1. TiAg4 (space group No. 87), (100) facet, 6.4 Å thick layer: r²SCAN vacuum work function 4.35 eV
2. FePt2Ni (space group No. 119), (100) facet, 9.3 Å thick layer: HSE06 vacuum work function 4.65 eV